Rh adatom on Ru(0001) by transition-state theory on PBEsol with r2SCAN+rVV10's prefactor (remark: the same calculation in r2SCAN+rVV10 missed its lab check on barriers) → single-path hopping rate in the most favorable direction at 25 °C 400000 s⁻¹, single-path hopping rate in the most favorable direction at 100 °C 9.9e+06 s⁻¹, single-path hopping rate in the most favorable direction at 250 °C 3.9e+08 s⁻¹, single-path hopping rate in the most favorable direction at 400 °C 2.9e+09 s⁻¹
Cu self-adatom on Cu(111) with 25 at.% Pb in the outermost layer by transition-state theory on PBEsol with r2SCAN+rVV10's prefactor (remark: not checked against measurements; the added element's arrangement is assumed) → single-path hopping rate in the most favorable direction at 25 °C 4900 s⁻¹, single-path hopping rate in the most favorable direction at 100 °C 280000 s⁻¹, single-path hopping rate in the most favorable direction at 250 °C 2.7e+07 s⁻¹, single-path hopping rate in the most favorable direction at 400 °C 3.5e+08 s⁻¹
a single Cu adatom on W(110) with Ir in a quarter of its top layer by transition-state theory on PBEsol with r2SCAN+rVV10's prefactor (remark: not checked against measurements; the added element's arrangement is assumed) → single-path hopping rate in the most favorable direction at 25 °C 230000 s⁻¹, single-path hopping rate in the most favorable direction at 100 °C 5.5e+06 s⁻¹, single-path hopping rate in the most favorable direction at 250 °C 2.1e+08 s⁻¹, single-path hopping rate in the most favorable direction at 400 °C 1.6e+09 s⁻¹
single copper adatom on Mo(110) whose surface layer is a quarter Pb by transition-state theory on r2SCAN+rVV10 (remark: not checked against measurements; the added element's arrangement is assumed) → single-path hopping rate in the most favorable direction at 25 °C 0.41 s⁻¹, single-path hopping rate in the most favorable direction at 100 °C 190 s⁻¹, single-path hopping rate in the most favorable direction at 250 °C 200000 s⁻¹, single-path hopping rate in the most favorable direction at 400 °C 9.7e+06 s⁻¹